According to r²SCAN+rVV10, N2 adsorbed on Cl-terminated Si(100)-(2×1) with one Cl per dimer atom (0.85 intact molecules per nm²) has a shortest non-bonded adsorbate N to surface Cl distance of 3.50 Å and a largest Δr(N–N) upon adsorption of 0.001 Å.